DFT results

| crystal | symmetry | system | theory | remark | relative volume variation [%] |
|---|---|---|---|---|---|
| tetragonal magnesium metagermanate | P4mm, no. 99 | at 1.5 GPa | PBE+D3(BJ) | - | -1.377 |
| rhombohedral BaMgSe2 | R-3m, no. 166 | at 4 GPa | PBE | - | -7.279 |
| hexagonal sodium sulphide | P6_3/mmc, no. 194 | at 4 GPa | PBE | - | -11.15 |
| rhombohedral Li2TaSbO6 | R3, no. 146 | at 12 GPa | PBE | - | -7.355 |
| hexagonal AgAu4Pd | P-6m2, no. 187 | at 3 GPa | PBEsol | - | -1.774 |
| tetragonal Tl2Ge2Cl3Br3 | P-4m2, no. 115 | at 1 GPa | PBEsol | - | -3.037 |
| rhombohedral Ti3Nb2N5 | R-3m, no. 166 | at 3 GPa | LDA | - | -0.890 |
| rhombohedral KLiTa2O6 | R3, no. 146 | at 9 GPa | PBEsol | - | -7.871 |
| HfTiO4 | P-4m2 | at 9 GPa | r2SCAN | - | -4.207 |
| tetragonal TaSbO5 | I4mm, no. 107 | at 20 GPa | PBE | - | -15.73 |
| hexagonal MnMo3P4 | P-6m2, no. 187 | at 7.5 GPa | PBEsol | - | -3.094 |
| rhombohedral CuCrNI | R3m, no. 160 | at 4 GPa | rev-vdW-DF2 | not the ground state | -6.633 |
| MnCoPt4Al2 | R-3m | at 5 GPa | PBEsol | - | -2.264 |
| NaLiI6O16 | P-4 | at 10 GPa | PBE | - | -22.67 |
| trigonal MnNiAsBr | P3m1, no. 156 | at 12 GPa | PBEsol | - | -13.27 |
| rhombohedral Os2CdZn4Ga | R-3m, no. 166 | at 8 GPa | PBE | - | -4.969 |
| rhombohedral RuCoSi4 | R-3m, no. 166 | at 5 GPa | r2SCAN | - | -2.471 |
| rhombohedral ordered Zr0.4Ti0.6N | R-3m, no. 166 | at 6 GPa | PBEsol | - | -2.041 |
| SiGe5 | I-4m2 | at 1.5 GPa | PBEsol | - | -1.931 |
| rhombohedral HgAlO2 | R-3m, no. 166 | at 4 GPa | PBEsol | - | -2.780 |
| Cs2CaSnBr6 | P4/mmm | at 0.5 GPa | PBE | - | -2.413 |
| tetragonal Ta3SbO10 | P4mm, no. 99 | at 3 GPa | PBEsol | - | -2.143 |
| rhombohedral ordered Hf0.4Zr0.6O2 | R-3m, no. 166 | at 5 GPa | PBE | - | -1.960 |
| orthorhombic HfCo5NiGe6 | Cmm2, no. 35 | at 5 GPa | r2SCAN | doubtful: the cells may be in different spin or electronic states, so their differences needn't come from the stated change | -3.447 |
| hexagonal InBiS2 | P-6m2, no. 187 | at 1.5 GPa | PBEsol | - | -4.366 |
| 3R-MoS2 | R3m | at 6 GPa | PBE+D3(BJ) | - | -8.014 |
| AlBN2 | P3m1 | at 20 GPa | PBE | - | -6.888 |
| hexagonal carbon dioxide | P6_222, no. 180 | at 3 GPa | r2SCAN | - | -1.118 |
| tetragonal Fe6GaSn | P4/mmm, no. 123 | at 15 GPa | PBEsol | - | -6.465 |
| Nb2Ta3Ru3 | R-3m | at 3 GPa | PBE | - | -1.409 |
| tetragonal ruthenium(IV) oxide | P4_2/mnm, no. 136 | at 3 GPa | PBEsol | - | -1.047 |
| rhombohedral elemental silver | R-3m, no. 166 | at 8 GPa | r2SCAN | - | -6.229 |